parallel bilayer of HfS2 on H-MoTe2 in AbA CaB stacking, sites lettered from the bottom, anions in capitals, strained to a common lattice; r²SCAN+rVV10 (remark: not checked against measurements; rough, as the gap is nearly or fully closed); absolute K-point VBM position (referenced to the vacuum above): -5.219 eV; fraction of the VBM state localized on layer 1 from the bottom: 100 %; fraction of the VBM state localized on layer 2 from the bottom: 0.00 %; CBM energy at the M point referenced to the top-surface vacuum level: -5.195 eV; CBM weight on layer 1 from the bottom: 0.00 %; CBM weight on layer 2 from the bottom: 100 %